Simulation summary

HSE06 hybrid DFT gives olivine-type ErNaGeO4 (remark: 4f levels left out) a theoretical band gap of 5.5 eV.
HSE06 hybrid DFT gives ordered ScSb0.25As0.75 (Cmmm, orthorhombic) a theoretical band gap of 0.0 eV.
HSE06 hybrid DFT predicts that CuCa2SrF8 (P-1, triclinic) has a theoretical band gap of 5.4 eV.
r2SCAN meta-GGA gives Cu15Zn4Si (P4/mmm) a theoretical band gap of 0.0 eV.